Computed values

r2SCAN+rVV10//rev-vdW-DF2 predicts that the reaction CCC* → C2* + C* on theta-CuAl2(101) with mixed Al/Cu termination (remark: the same calculation in rev-vdW-DF2 missed its lab check; the surface itself rearranges) has an activation energy (E_a) relative to the adsorbed reactant state of 1.56 eV.

PBE0-D3(BJ)/SMD//B3LYP-D4 with 12 explicit outer waters gives the aqueous equilibrium [Hf(C2H4NO2)2(OH)2(H2O)] ⇌ [Hf(C2H4NO2)2(OH)3]⁻ + H⁺ (ligand, in any protonation state: glycinate) (remark: the same calculation in ωB97M-V/SMD missed its lab check; the method's mean absolute error on like measurements is 2.2 log units) a −log K_a at 25 °C of 5.9.